Cd2Hg2SSe2Te (Amm2, No. 38); PET-OMat-S (machine-learned potential); B_0 41 GPa
Co9Al2Ga (Immm, No. 71); DFT (PBEsol); B_0 206 GPa